DFT results

Compound & Space group & System & Functional & Remark & Result \\
\hline
Sn₂PbSi & R3m, #160 & - & optB86b-vdW & doubtful: it includes the strain energy of another functional's geometry & ΔEf 0.24 eV per atom \\
InGa5As6 & P31m & - & LDA & doubtful: the gap is so narrow that the bands may be crossed or inverted & theoretical minimum vertical band gap 0.023 eV \\
Cu₅Au & P2/m, #10 & - & PBEsol & - & DOS near EF (about ±0.4 eV) 0.303 states/eV per atom \\
hexagonal vanadium diboride & - & -1.5% [0001] uniaxial strain & PBEsol & - & DOS near EF (about ±0.2 eV) 0.385 states/eV per atom; Fermi velocity averaged over the Fermi surface 5.108 10⁵ m/s; elastic strain energy 2.591 meV atom⁻¹; uniaxial tensile stress (negative in compression) -7.133 GPa \\